We ran r2SCAN+rVV10 on the reaction SiH2Cl2(g) → SiH2Cl* + Cl* (dissociative adsorption; SiH2Cl goes to the C atom and Cl to the Si atom) at the two atoms of one dimer (bare Si and bare C) on otherwise hydrogen-terminated Si(001) 2x1 surface (2.36 nm² slab cell) and found that its Si-C distance at the transition state (a bond that the reaction forms) is 2.87 Å, its Cl-Si distance at the transition state (a bond that the reaction forms) is 2.56 Å, its Si-Cl distance at the transition state (a bond that the reaction breaks) is 2.13 Å and its lower bound on the transition state's imaginary frequency is 72 cm-1.